First-principles data

[PBEsol on HSE06 geometries] GaN, calcium on the gallium site next to calcium on the gallium site (CaGa–CaGa), charge -1, spin 1/2, about Cs symmetry, nucleus: Ga with 4 N at 1.93 to 1.95 Å, 4.66 Å from the atom with the most spin, mean of 2 alike (remark: the isotropic part lacks core polarization): Fermi contact term for ⁶⁹Ga = -8.96 MHz, ⁶⁹Ga anisotropic hyperfine parameter b (A∥ = a + 2b) = 2.31 MHz